| Compound | System | Theory | Remark | log10(equilibrium coverage) of the molecularly adsorbed species at 250 °C, as a fraction of sites and with reactions neglected |
|---|---|---|---|---|
| clean Ru(0001) | (cyclopentadienyl)tris(dimethylamido)hafnium adsorbed on a full inhibitor layer of pyridine (bound by pyridine → pyridine*; 2.5 per nm²), less one molecule per cell,, 1.57 nm² cell, gas at 10 Pa | transition-state theory on optB88-vdW//r2SCAN+rVV10 | not checked against measurements; with estimated vibrations | -2.6 |